{"compound": "CrMoB8", "space_group": "C2/m", "system": "biaxially strained by +2% in the (010) plane", "method": "GGA-PBEsol", "calculated bandgap [eV]": 0.00}
{"compound": "Hf3Zr2TiN6", "space_group": "C2/m", "system": "under uniaxial strain of +3.6% in the [001] direction", "method": "GGA-PBEsol", "calculated bandgap [eV]": 0.00}
{"compound": "elpasolite Cs2LiLuCl6", "method": "HSE03", "calculated bandgap [eV]": 6.51}
{"compound": "ZrSn3O8", "space_group": "P2", "method": "HSE06@PBE", "calculated bandgap [eV]": 4.12}
{"compound": "FePd2Pt", "space_group": "Pmmm", "method": "GGA-PBEsol", "calculated bandgap [eV]": 0.00}
{"compound": "ScZn2", "space_group": "P6/mmm", "system": "pressurized to 3 GPa", "method": "WC", "calculated bandgap [eV]": 0.00}
{"compound": "Pt4SSe4Te3", "space_group": "P3m1", "system": "-1.5% biaxial strain in the (0001) plane", "method": "GGA-PBE", "calculated bandgap [eV]": 0.00}
{"compound": "C5Si", "space_group": "P3m1", "system": "biaxially strained by -1.5% in the (0001) plane", "method": "PBE0", "calculated bandgap [eV]": 2.45}
{"compound": "Ag2TaNbO6", "space_group": "R-3", "method": "r²SCAN", "calculated bandgap [eV]": 1.73}
{"compound": "WS2", "system": "ultrathin sheet, +2% in-plane biaxial strain", "method": "HSE", "calculated bandgap [eV]": 1.81}
{"compound": "InGaPAs", "space_group": "R3m", "system": "biaxially strained by +1% in the (0001) plane", "method": "HSE06@PBE", "calculated bandgap [eV]": 0.47}
{"compound": "SrAl2HfO6", "space_group": "P4/mmm", "system": "lattice parameters set to BaAl2HfO6 values", "method": "MS2", "calculated bandgap [eV]": 2.24}